r2SCAN+rVV10 predicts that a bilayer of α-In2Se3-type Ga2Te3 (fourfold side down) in AbBcA CaAbC stacking (sites lettered from the bottom, anions in capitals) (remark: not checked against measurements; rough, as the gap is nearly or fully closed; a layer's own planes slip at some shifts, so it may keep its form only by symmetry; a negative gap means that bands overlap) has a calculated bandgap of -0.01 eV. HSE06 on r2SCAN+rVV10 geometries gives Pca2₁ Hf0.5Zr0.5O2 with 6.25% Lu on cation sites, compensated by vacancies on 1.56% of O sites ((111)-oriented film at -2% epitaxial strain, biaxial, one Hf15Zr15Lu2O63 special quasirandom structure, uniform switching through the t-phase) a calculated bandgap (at the transition state) of 5.33 eV. GGA-PBEsol gives Hf0.5Zr0.5O2 (Pca2₁) doped with Ce at 12.5% of the cation sublattice (coherent with the (001) plane of the polar phase at 0% biaxial strain, in its own most stable orientation, one SQS supercell (Hf14Zr14Ce4O64)) (remark: not checked against measurements) a calculated bandgap (counting any defect levels) of 2.02 eV. HSE gives the polar Pca2₁ phase of HfO2 with 3.12 cat.% Ba and 3.12 cat.% W (σ = 0, single SQS configuration, Hf30BaWO64) (remark: not checked against measurements) a calculated bandgap (counting any defect levels) of 3.84 eV. HSE06 on r2SCAN+rVV10 geometries gives the polar Pca2₁ phase of ZrO2 with 3.12 cat.% Sr and 6.25 cat.% Ta (stress-free boundary conditions, one quasirandom Zr29Ta2SrO64 simulation cell, whole-cell polarization switching that swaps polar and spacer layers) a calculated bandgap (at the transition state) of 5.50 eV. HSE06 on r2SCAN+rVV10 geometries predicts that tin-doped, cation-deficient Zn0.67Mg0.33O, hexagonal BN-like polymorph with planarity enforced, 4.17% dopant and 4.17% compensating vacancies on cation sites (σ = 0, single SQS configuration, Zn28Mg16Sn2O48) (remark: this method missed its lab check) has a calculated bandgap (counting any defect levels) of 3.04 eV. HSE06 on r2SCAN+rVV10 geometries gives Zn-doped antipolar orthorhombic Pbca ZrO2 with 3.12% Zn on the cation sites and 1.56% charge-compensating O vacancies on the O sites (coherent with the (001) plane of the polar phase at -2% biaxial strain, in its own most stable orientation, one SQS supercell (Zr31ZnO63)) (remark: not checked against measurements) a calculated bandgap (counting any defect levels) of 5.13 eV. GGA-PBEsol gives rocksalt AlN co-doped with 2.08% Hf on the cation sublattice and 2.08% C on the anion sublattice (σ = 0, single SQS configuration, Al47HfCN47) (remark: the same calculation in HSE06 missed its lab check) a calculated bandgap (counting any defect levels) of 3.42 eV. DD-PBE0 on r2SCAN+rVV10 geometries gives Ruddlesden-Popper Sr4Ti3O10 with 1 K for Sr and 1 Ta for Ti in 2 formula units (lowest arrangement found, stress-free, space group C2) (remark: not checked against measurements) a calculated bandgap of 3.55 eV. HSE06 on r2SCAN+rVV10 geometries gives zinc-blende Al0.67Sc0.33N co-doped with 2.08% Zn on the cation sublattice and 2.08% O on the anion sublattice (σ = 0, single SQS configuration, Al31Sc16ZnN47O) (remark: this method missed its lab check) a calculated bandgap (counting any defect levels) of 3.87 eV. HSE gives tetragonal HfO2 in P42/nmc with Ca at 3.12% of the cation sites, compensating O vacancies at 1.56% and non-compensating O vacancies at 1.56% of the O sites (σ = 0, single SQS configuration, Hf31CaO62) (remark: not checked against measurements; the tetragonal cell is distorted, and is tetragonal only on average) a calculated bandgap (counting any defect levels) of 2.43 eV. r2SCAN+rVV10 gives HfO2 (polar orthorhombic, Pca2_1) with La on 6.25% of cation sites and O-site vacancies of which 1.56% of O sites are compensating and 1.56% uncompensated (unstressed, one Hf30La2O62 SQS, uniform polarization inversion, SA-type oxygen displacement across the cation planes, Pbcm structure on the path) (remark: an electronic state is unsure; a structure wasn't relaxed in its final electronic state) a calculated bandgap (at the transition state) of 1.31 eV. HSE06 on r2SCAN+rVV10 geometries gives Na-doped rocksalt ZnO with 4.17% cation substitution and charge-compensating vacancies on 2.08% of the oxygen sites (σ = 0, single SQS configuration, Zn46Na2O47) (remark: this method missed its lab check) a calculated bandgap (counting any defect levels) of 2.41 eV. DFT-LDA predicts that Ca-doped wurtzite ZnS with Ca on 41.7% of cation sites (σ = 0, single SQS configuration, Zn28Ca20S48) (remark: the same calculation in HSE06 missed its lab check) has a calculated bandgap (counting any defect levels) of 2.11 eV. HSE06 on r2SCAN+rVV10 geometries gives wurtzite-type AlN with zinc substituted on 25% and molybdenum on 8.33% of the cation sites (zero pressure, single Al32Zn12Mo4N48 SQS realization, lowest switching path found with all atoms free to move independently, 48 f.u.) (remark: an electronic state is unsure; a structure has almost no gap, so the k-mesh may be too coarse) a calculated bandgap (at the transition state) of 0.74 eV. HSE06 on r2SCAN+rVV10 geometries predicts that Pca2₁ Hf0.25Zr0.75O2 with 6.25% Mg on cation sites, compensated by vacancies on 3.12% of O sites (σ = 0, single SQS configuration, Zr23Hf7Mg2O62) (remark: not checked against measurements) has a calculated bandgap (counting any defect levels) of 5.29 eV. HSE06 on r2SCAN+rVV10 geometries gives layered hexagonal (held flat) Al0.67Sc0.33N with Ti on 8.33% of the cation sites and C on 8.33% of the anion sites (stress-free, one quasi-random Al28Sc16Ti4C4N44 cell) (remark: this method missed its lab check) a calculated bandgap (counting any defect levels) of 1.72 eV. HSE06 on r2SCAN+rVV10 geometries predicts that polar orthorhombic (Pca21) HfO2 with Y on 6.25% of the cation sites and compensating vacancies on 1.56% of the O sites ((111) film at +2% biaxial strain, one quasi-random Hf30Y2O63 cell, lowest unconstrained path found for polarization reversal in 32 formula units) (remark: the saddle is unconfirmed) has a calculated bandgap (at the transition state) of 5.50 eV. HSE06 on r2SCAN+rVV10 geometries predicts that polar orthorhombic (Pca21) ZrO2 with N on 3.12% of the anion sites and compensating vacancies on 1.56% of the O sites ((111) film, -2% biaxial strain, Zr32O61N2 supercell, uniform switching with O crossing the cation planes via Pbcm) has a calculated bandgap (at the transition state) of 4.07 eV. HSE06 on r2SCAN+rVV10 geometries gives BaTiO3 perovskite with 2 Ba→K and 2 Ti→Ta substitutions per 8 formula units (one special quasirandom structure, stress-free, monoclinic Cm) (remark: not checked against measurements) a calculated bandgap of 3.66 eV. DD-PBE0 on r2SCAN+rVV10 geometries predicts that rutile TiO2 with 4 V for Ti and 1 Ti vacancy in 12 formula units (lowest arrangement found, stress-free, space group P1) (remark: not checked against measurements) has a calculated bandgap of 2.69 eV. DD-PBE0 on r2SCAN+rVV10 geometries gives perovskite BaTiO3 with 1 Ba replaced by Na and 1 Ti by Ta in a supercell of 8 formula units (one special quasirandom structure, stress-free, monoclinic Cm) (remark: not checked against measurements) a calculated bandgap of 3.79 eV. r²SCAN gives Ce-doped tetragonal HfO2 (P42/nmc) with 12.5% of the cation sites substituted (coherent with the (001) plane of the polar phase at -2% biaxial strain, in its own most stable orientation, one SQS supercell (Hf28Ce4O64)) (remark: not checked against measurements; the tetragonal cell is distorted, and is tetragonal only on average) a calculated bandgap (counting any defect levels) of 2.33 eV. DD-PBE0 on r2SCAN+rVV10 geometries gives a (110) superlattice of perovskite SrTiO3 and SrHfO3 (1 and 3 cation planes in turn, stress-free, space group P21) (remark: not checked against measurements) a calculated bandgap of 5.29 eV.